Computed values

Q: What does r²SCAN+rVV10 give for the reaction RuO4 → RuO3* + O* at a full inhibitor layer of 1,2,4-triazole (bound by triazole → C2H2N3* + ½ H2; 5.6 per nm²), less one molecule per cell, on TiN (100), bare (1.78 nm² surface unit cell) (remark: not checked against measurements; from a constrained structure, not a true saddle)?
A: The transition-state level, with the zero of energy at the separated reactants is -5.01 eV, the surface reaction barrier starting from the adsorbed state is 0.55 eV and the change in transition-state energy due to the inhibitor (inhibited − uninhibited, most favorable site on each) is 1.98 eV.

Task: estimate the optB88-vdW//r²SCAN+rVV10 result for the reaction [C5H9O2]* + Hf(NMe2)4 → NMe2* + [C5H9O2]Hf(NMe2)3* (Hf(NMe2)4 = tetrakis(dimethylamido)hafnium) at a full inhibitor layer of pivalic acid (bound by tBuCOOH + OH* → C5H9O2* + H2O; 3.3 per nm²), less one molecule per cell, on amorphous HfO2 surface with an OH density of 6.7 nm⁻² (1.19 nm² surface unit cell) (remark: not checked against measurements; from a constrained structure, not a true saddle; one patch of a glass that a learned potential made).
Answer: transition-state level, with the zero of energy at the separated reactants -0.52 eV and surface reaction barrier starting from the adsorbed state 0.83 eV

Task: estimate the rev-vdW-DF2//r²SCAN+rVV10 result for the reaction MoCl5 → MoCl4* + Cl* at a full inhibitor layer of (dimethylamino)trimethylsilane (bound by SiMe3(NMe2) → SiC5H14N* + ½ H2; 1.9 per nm²), less one molecule per cell, on bare Ru(0001) (1.57 nm² cell) (remark: not checked against measurements; its electronic state is in doubt).
Answer: transition-state level, with the zero of energy at the separated reactants -4.86 eV, surface reaction barrier starting from the adsorbed state 0.53 eV and change in transition-state energy due to the inhibitor (inhibited − uninhibited, most favorable site on each) 0.22 eV

Task: estimate the rev-vdW-DF2//r²SCAN+rVV10 result for the reaction O-H* + CoCp2 → O-Co(C5H5)* + CpH (CoCp2 = bis(cyclopentadienyl)cobalt) at a full inhibitor layer of bis(dimethylamino)dimethylsilane (bound by SiMe2(NMe2)2 + H* → SiC4H12N* + C2H7N; 0.7 per nm²) on methylated amorphous SiO2 (a model of SiOCH), with 2.8 Si-CH3 and 1.4 OH per nm² (1.45 nm² cell) (remark: not checked against measurements; from a constrained structure, not a true saddle; one patch of a glass that a learned potential made; the slab may have a lower form).
Answer: transition-state level, with the zero of energy at the separated reactants 1.21 eV, surface reaction barrier starting from the adsorbed state 1.78 eV and change in transition-state energy due to the inhibitor (inhibited − uninhibited, most favorable site on each) 0.63 eV

Q: What does HSE06-D3(BJ)//r²SCAN+rVV10 give for the reaction [C2H3O2]* + AlMe3 → Me* + [C2H3O2]AlMe2* (AlMe3 = trimethylaluminium) at a full inhibitor layer of acetic acid (bound by AcOH + OH* → C2H3O2* + H2O; 5.4 per nm²) on amorphous Al2O3 surface with an OH density of 7.2 nm⁻² (1.11 nm² surface unit cell) (remark: not checked against measurements; from a constrained structure, not a true saddle; one patch of a glass that a learned potential made; the reference layer relaxed to a lower form; the slab has a lower form)?
A: The transition-state level, with the zero of energy at the separated reactants is 0.76 eV and the surface reaction barrier starting from the adsorbed state is 2.04 eV.

Q: What does rev-vdW-DF2//r²SCAN+rVV10 give for the reaction O-H* + Ru(EtCp)2 → O-Ru(EtCp)* + EtCpH (Ru(EtCp)2 = bis(ethylcyclopentadienyl)ruthenium) at a full inhibitor layer of acetylacetone (enol) (bound by Hacac + OH* → C5H7O2* + H2O; 3.1 per nm²), less one molecule per cell, on amorphous Ta2O5 surface with an OH density of 4.7 nm⁻² (1.27 nm² surface unit cell) (remark: not checked against measurements; a lower path may exist; one patch of a glass that a learned potential made; the slab has a lower form)?
A: The transition-state level, with the zero of energy at the separated reactants is 1.46 eV, the surface reaction barrier starting from the adsorbed state is 2.43 eV and the change in transition-state energy due to the inhibitor (inhibited − uninhibited, most favorable site on each) is 1.19 eV.

Task: estimate the r²SCAN+rVV10 result for the reaction O-H* + Hf(NMe2)4 → O-Hf(NMe2)3* + HNMe2 (Hf(NMe2)4 = tetrakis(dimethylamido)hafnium) on hydroxylated (0001) surface of wurtzite ZnO with 5.6 bridging OH groups per nm² (1.08 nm² surface unit cell) (remark: this method missed its lab check on barriers; crowded by its periodic images; the polar slab has an unscreened field).
Answer: transition-state level, with the zero of energy at the separated reactants -3.02 eV

Q: What does r²SCAN+rVV10 give for the reaction [C8H17S]* + Ru(EtCp)2 → EtCp* + [C8H17S]Ru(EtCp) (Ru(EtCp)2 = bis(ethylcyclopentadienyl)ruthenium) at a full inhibitor layer of 1-octanethiol (bound by OctSH → C8H17S* + ½ H2; 6.1 per nm²) on clean (111) facet of Cu (1.48 nm² surface unit cell) (remark: not checked against measurements; an inhibitor lifts off the surface, over an unknown barrier; from a constrained structure, not a true saddle)?
A: The transition-state level, with the zero of energy at the separated reactants is 8.32 eV and the surface reaction barrier starting from the adsorbed state is 8.77 eV.

Task: estimate the ωB97M-V//r²SCAN+rVV10 result for the reaction O-H* + Hf(NMe2)4 → O-Hf(NMe2)3* + HNMe2 (Hf(NMe2)4 = tetrakis(dimethylamido)hafnium) at a full inhibitor layer of bis(dimethylamino)dimethylsilane (bound by SiMe2(NMe2)2 + H* → SiC4H12N* + C2H7N; 2.3 per nm²) on hydroxylated monoclinic ZrO2(-111), with 4.5 bridging OH per nm² (1.33 nm² cell) (remark: not checked against measurements; from a constrained structure, not a true saddle; the reference layer relaxed to a lower form).
Answer: transition-state level, with the zero of energy at the separated reactants 4.47 eV, surface reaction barrier starting from the adsorbed state 5.14 eV and change in transition-state energy due to the inhibitor (inhibited − uninhibited, most favorable site on each) 7.11 eV

Task: estimate the r²SCAN+rVV10 result for the reaction Si-N + NH3 → Si-NH2 + H-N of one molecule with one Si-N bond in amorphous Si3N4 (at one 1.74 Å bond picked as typical, with the attacked Si bonded to 4 N, and the leaving N to 3 Si at angles of 109° and 130° to the bond) (remark: barely checked against measurements; a learned potential made the glass; probably about 0.2 eV too low, to judge by coupled cluster on molecules; the attacked bond doesn't fully break; a higher saddle may lie on the way).
Answer: E(TS) − E(free molecule) − E(empty glass) 2.68 eV

Task: estimate the r²SCAN+rVV10 result for the reaction [C4H9S]* + Ru(tmm)(CO)3 → [C4H9S]Ru(tmm)(CO)2* + CO (Ru(tmm)(CO)3 = tricarbonyl(trimethylenemethane)ruthenium) at a full inhibitor layer of butanethiol (bound by BuSH + OH* → C4H9S* + H2O; 3.8 per nm²), less one molecule per cell, on model ruthenium native oxide, disordered RuO2 on Ru(0001), OH density 3.8 per nm² (1.57 nm² surface unit cell) (remark: not checked against measurements; an unconfirmed saddle; its electronic state is in doubt; one patch of a glass that a learned potential made; the reference layer relaxed to a lower form).
Answer: transition-state level, with the zero of energy at the separated reactants 1.45 eV

Task: estimate the optB88-vdW//r²SCAN+rVV10 result for the reaction [C7H18NSi]* + Hf(NMe2)4 → NMe2* + [C7H18NSi]Hf(NMe2)3* (Hf(NMe2)4 = tetrakis(dimethylamido)hafnium) at a full inhibitor layer of (diethylamino)trimethylsilane (bound by SiMe3(NEt2) → SiC7H18N* + ½ H2; 2.0 per nm²) on bare W(110) (1.48 nm² cell) (remark: not checked against measurements; an unconfirmed saddle).
Answer: transition-state level, with the zero of energy at the separated reactants 1.37 eV

Q: What does HSE06-D3(BJ)//r²SCAN+rVV10 give for the reaction C6H6N* + H2 → aniline + H* at a full inhibitor layer of aniline (bound by aniline + OH* → C6H6N* + H2O; 3.6 per nm²) on wz-CoO(0001) with 5.7 bridging OH nm⁻², as a model of the native oxide on cobalt (1.40 nm² surface unit cell) (remark: r2SCAN+rVV10 missed its lab check on layers' densities and losses; the reference surface relaxed to a lower form; the surface rearranged as it relaxed)?
A: The transition-state level, with the zero of energy at the separated reactants is 0.41 eV, the energy change of reaction from isolated reactants to adsorbed products is -0.04 eV, the reaction energy from the separated reactants to the separated products is 1.07 eV and the energy required to desorb the gaseous product is 1.10 eV.

Task: estimate the optB88-vdW//r²SCAN+rVV10 result for the reaction [C6H5N]H* + Mo(NMe2)4 → [C6H5N]Mo(NMe2)3* + HNMe2 (Mo(NMe2)4 = tetrakis(dimethylamido)molybdenum) at a full inhibitor layer of aniline (bound by aniline → C6H6N* + ½ H2; 2.6 per nm²) on clean (110) facet of Mo (1.54 nm² surface unit cell) (remark: not checked against measurements).
Answer: transition-state level, with the zero of energy at the separated reactants 0.82 eV, surface reaction barrier starting from the adsorbed state 1.72 eV, energy change of reaction from isolated reactants to adsorbed products -0.38 eV and reaction energy from the separated reactants to the separated products -0.11 eV

Q: What does r²SCAN+rVV10 give for the reaction [C2H5O]* + Ru(EtCp)2 → EtCp* + [C2H5O]Ru(EtCp) (Ru(EtCp)2 = bis(ethylcyclopentadienyl)ruthenium) at a full inhibitor layer of ethanol (bound by EtOH → C2H5O* + ½ H2; 5.4 per nm²) on clean (0001) facet of Co (1.47 nm² surface unit cell) (remark: not checked against measurements; a higher saddle may lie on the way; an inhibitor lifts off the surface, over an unknown barrier; an unconfirmed saddle)?
A: The transition-state level, with the zero of energy at the separated reactants is 2.90 eV and the surface reaction barrier starting from the adsorbed state is 3.54 eV.

Task: estimate the HSE06-D3(BJ)//r²SCAN+rVV10 result for the etch step (*Ge)3GeF + HF(g) → (*Ge)2GeF2 + *GeH (HF breaking the Ge-Ge back bond) on slab of Ge(111) whose top-layer atoms are each capped with one F (1.25 nm² supercell) (remark: r2SCAN+rVV10 missed its lab check on barriers; a structure isn't fully relaxed).
Answer: transition-state energy minus the sum of the isolated reactant energies 1.79 eV

Task: estimate the rev-vdW-DF2 on r²SCAN+rVV10 geometries result for the reaction Si-C + HCl → Si-Cl + H-C of one molecule with one Si-C bond in hydrogenated amorphous silicon carbonitride (SiCN:H) with 39% H (modelled as Si36N22C28H54) (at one 1.92 Å bond picked for a low transition state, with the attacked Si bonded to 2 N and 2 C, and the leaving C to 1 H and 3 Si at angles of 93°, 102° and 146° to the bond) (remark: barely checked against measurements; the glass is a bond-switching model; probably about 0.2 eV too low, to judge by coupled cluster on molecules; the highest of 2 saddles).
Answer: E(TS) − E(free molecule) − E(empty glass) -0.06 eV and ETS − E(lowest state of the molecule beside the bond) 0.29 eV